## short-circuited NiSi<sub>2</sub>(111)/Al<sub>0.67</sub>Sc<sub>0.33</sub>N(0001)/NiSi<sub>2</sub>(111) capacitor with a wurtzite film and Si-terminated electrodes, 8 cation planes thick, ordered alloy with zigzag chains of the rarer cation, fluorite-type NiSi2 strained to fit the film, abrupt single-domain model, at the interface that the polarization points away from
r2SCAN+rVV10 results
remark: not checked against measurements
areal density of Sc(film)–Si(electrode) contacts: 6.0 per nm²
minimum d(Sc–Si) across the interface (film Sc, electrode Si): 2.75 angstrom
⟨d⟩ of Sc(film)–Si(electrode) contacts: 2.95 angstrom
areal density of Sc(film)–Ni(electrode) contacts: 1.2 per nm²
minimum d(Sc–Ni) across the interface (film Sc, electrode Ni): 3.22 angstrom
⟨d⟩ of Sc(film)–Ni(electrode) contacts: 3.22 angstrom